- trigonal ZrNaCsF<sub>6</sub> [P312, No. 149]: PET-MAD-S 1.6 (machine-learned potential) lowest zone-centre optic mode frequency (negative when imaginary) 52.59 1/cm